formula; symmetry; system; theory; remark; result
ordered NaCl₀.₈Br₀.₂; R3̄m; neutral interstitial hydrogen (Hᵢ), 30 atoms per supercell; DFT (PBEsol); -; net spin moment of the cell 1 μB
Na₄IrO₄; I4/m; (001) facet, 4.8-Å-thick slab; DFT (r2SCAN); doubtful; largest spin moment on one atom 1.730 μB